Simulation summary

compound & symmetry & system & functional & remark & result \\
\hline
hexagonal SrLiSn & P6$_3$/mmc & (0001) biaxial strain, ε = +1% & TPSS & doubtful & D(E) averaged from about 0.4 eV below to about 0.4 eV above E$_F$ 0.225 states/eV per atom \\
orthorhombic Au$_3$PdCu$_4$Sn$_4$ & Amm2 & ε_[100] = -2.25%, uniaxial & DFT (PBE) & - & D(E) averaged from about 0.4 eV below to about 0.4 eV above E$_F$ 0.293 states/eV per atom; uniaxial normal stress (compression negative) -2.598 GPa \\
Nb3Si & I-4 & -1.5% biaxial strain in the (001) plane & DFT (PBE) & - & D(E) averaged from about 0.4 eV below to about 0.4 eV above E$_F$ 0.737 states/eV per atom; E$_{strain}$ 4.322 meV atom⁻¹; average in-plane stress (σ$_{xx}$ + σ$_{yy}$)/2 (tensile > 0) -2.897 GPa \\
tetragonal Pd$_3$Ni$_4$Ge$_4$Si & I4mm & - & WC & - & D(E) averaged from about 0.4 eV below to about 0.4 eV above E$_F$ 0.422 states/eV per atom \\